DFT results

* O-modified TiN(100) (8.4 O nm⁻² added to the bare surface), recoil ejection of TiO4 from the surface, single trajectory, E_recoil = 29.64 eV, TiO4 with its bridging ligands kicked collectively along the outward normal, 1 Ti–N + 4 O–Ti bonds to the surface, Ti depth 0.25 Å below the top atom, cell area 0.71 nm², 0 K: r²SCAN molecular dynamics net spin moment inside the atomic spheres of the TiO4 at 114.72 fs 1.26 Bohr magnetons